DFT results

LDA gives a (10-10)-cut slab of AuAgSn2 intermetallic (about 7 Å thick, with Si for the outermost Sn) a theoretical E_gap of 0.0 eV.
LDA gives a free-standing 2D crystal of WMoTe4 (tungsten molybdenum telluride) (#51) (3 layers) (remark: doubtful) an average electron effective mass of 0.59 m_0.
PBEsol predicts that HfPd2 (I4/mmm) (remark: doubtful: it includes the strain energy of another functional's geometry) has a formation energy per atom of -0.8 eV per atom.
HSEsol predicts that a free-standing 2D crystal of In2SeS (remark: doubtful) has an electron affinity χ of 4.2 eV.